{"compound": "Al1 Nb1 Ta6", "space_group": "Pm-3", "method": "r2SCAN", "electron velocity at the Fermi level [10⁵ m/s]": 2.90}